First-principles data

When gallium incorporated on the silicon sublattice (Ga_{Si}) (site 4 of 4) in SnGe5Si2 (P3m1) (1 of 12 replaced) is calculated with r²SCAN+rVV10+SOC (remark: doubtful: it includes the strain energy of another functional's geometry), the substitution energy is -0.31 eV.
We ran GGA-PBEsol on Nb substituting for Ta in AlB2-type TaB2 (P6/mmm) (1 in 8) and found that its substitution energy is -0.28 eV.
We ran r²SCAN on cadmium incorporated on the indium sublattice (Cd_{In}) in BaAuIn2Ge (I4mm) (1 of 10 replaced) (remark: doubtful) and found that its substitution energy is 0.19 eV.
When carbon incorporated on the oxygen sublattice (C_{O}) (4-fold site) in güggenite (MgCu2O3) (1 of 24 replaced) is calculated with SevenNet-l3i5 (machine-learned potential), the substitution energy is 4.84 eV.
We ran mBEEF on gold incorporated on the zinc sublattice (Au_{Zn}) in Mg2SnZnO4 (Pmm2) (1 of 4 replaced) (remark: doubtful: it includes the strain energy of another functional's geometry) and found that its substitution energy is 1.05 eV.
We ran LDA on oxygen incorporated on the sulfur sublattice (O_{S}) in 2H-tantalum disulphide (1 of 16 replaced) (remark: doubtful: it includes the strain energy of another functional's geometry) and found that its substitution energy is -1.93 eV.
When tin incorporated on the ruthenium sublattice (Sn_{Ru}) in BiRuF6 (R-3) (1 of 4 replaced) is calculated with SevenNet-l3i5+D3(BJ) (machine-learned potential), the substitution energy is -3.27 eV.
When I substituting for Te (next to 4 Tl and 2 Zr) in Tl4ZrTe4 (C2/m) (1 in 12) is calculated with PET-MAD-S 1.6 (machine-learned potential), the substitution energy is -0.34 eV.
When chlorine incorporated on the sulfur sublattice (Cl_{S}) (site 2 of 3) in La3CuGeS7 (P6_3) (1 of 14 replaced) is calculated with LDA (remark: doubtful: it includes the strain energy of another functional's geometry), the substitution energy is 0.65 eV.
When germanium incorporated on the silicon sublattice (Ge_{Si}) in IrPtSi (F-43m) (1 of 8 replaced) is calculated with PET-MAD-S 1.6 (machine-learned potential), the substitution energy is 1.34 eV.
When copper incorporated on the cobalt sublattice (Cu_{Co}) in CoNi3Al4 (C2/m) (1 of 4 replaced) is calculated with GGA-PBEsol, the substitution energy is 0.66 eV.
When rhenium incorporated on the molybdenum sublattice (Re_{Mo}) in TaWMo2Co12 (P-6m2) (1 of 6 replaced) is calculated with r²SCAN+rVV10 (remark: doubtful: it includes the strain energy of another functional's geometry), the substitution energy is 0.11 eV.